crystal	symmetry	system	experiment	theory	remark	result
TiMoSe<sub>2</sub>Te<sub>2</sub>	No. 156	substitutional S impurity at the Se site (S<sub>Se</sub>) (site 4 of 4), 1 in every 12 substituted	-	HSE06 hybrid DFT	-	density of states within about 0.4 eV of the Fermi energy 0.230 states/eV per atom
ordered Hf<sub>0.5</sub>Ti<sub>0.5</sub>Te<sub>2</sub>	No. 10	substitutional Bi impurity at the Hf site (Bi<sub>Hf</sub>), 1 in every 4 substituted	-	r²SCAN+D3(BJ)	-	a-axis length 6.599 Å; unit cell dimension b 3.937 Å; lattice parameter c 6.844 Å; average distance from the dopant site to its 6 nearest neighbors 3.053 Å; relative variation of the volume per atom 2.532 %
HfZr<sub>4</sub>Zn	No. 123	(1 1 0) facet, t<sub>film</sub> = 8.9 Å	-	HSE06 hybrid DFT	-	density of states within about 0.2 eV of the Fermi energy 1.298 states/eV per atom
Sn3Si13	Pm	Ga substituting for Sn (site 2 of 3), 1 in 6	-	PET-OMat-S (machine-learned potential)	-	ΔE<sub>sub</sub> -0.30 eV
YScAgCu	-	thin film exposing the (110) face, ≈10-Å-thick layer	-	HSE06 hybrid DFT	-	density of states within about 0.2 eV of the Fermi energy 0.676 states/eV per atom
ordered Cd<sub>0.5</sub>Zn<sub>0.5</sub>S	No. 25	neutral Cd monovacancy (V<sub>Cd</sub>) (site 1 of 2), 24 atoms per supercell	-	r²SCANh	doubtful: the moment doesn't fit the electron count, so bands are partly filled on this k-mesh	theoretical widest DOS gap near the Fermi level E<sub>F</sub> 1.947 eV; theoretical E<sub>gap</sub> (HOMO-LUMO) 0.000 eV; net μ<sub>spin</sub> per cell 0.999 Bohr magnetons; max. atomic spin moment m<sub>s</sub> 0.224 Bohr magnetons
KO<sub>3</sub>I	No. 11	(0 1 0) facet, t<sub>film</sub> = 9.6 Å	bulk KO3I (P1): optical gap 4.02 eV (single crystal, 298 K, optical absorption edge)	HSE06 hybrid DFT	-	theoretical E<sub>gap</sub> 4.58 eV
Au<sub>3</sub>Ag<sub>7</sub>Ga	No. 143	substitutional Ni impurity at the Ag site (Ni<sub>Ag</sub>) (next to 7 Ag, 2 Au and 2 Ga), 1 in every 21 substituted	-	HSE06 hybrid DFT	-	density of states within about 0.4 eV of the Fermi energy 0.243 states/eV per atom